DFT results

TASK predicts that the oxygen vacancy (V_O) close to the interface of SnO(001) with amorphous Al2O3 (a-Al2O3 side, 0.8 Å from interface 2, site with 2 Al nearest neighbors) (remark: one site in one model; a metastable level in HSE06; includes a wider rearrangement of the stack; not converged with the cell's size; a lower structure may be missing; the same calculation in HSE06 missed its lab check) has a (+2/+1) charge transition level above the VBM of SnO of 0.41 eV.